Computed values

Crystal & System & Method & Remark & Principal ²⁹Si hyperfine value (smallest in size) [MHz] & Principal ²⁹Si hyperfine value (middle in size) [MHz] & Principal ²⁹Si hyperfine value (largest in size) [MHz] \\
\hline
4H-SiC & Al$_{Si}$–F$_{C}$ pair, 4H polytype, charge +1, spin 1/2, on the hexagonal site of Si and the quasi-cubic site of C, about Cs symmetry, nucleus: Si with 3 C at 1.83 to 1.85 Å, with the most spin, mean of 2 alike & HSE06 hybrid DFT & this charge is never the stable one; the isotropic part lacks core polarization & -74.2 & -75.4 & -173 \\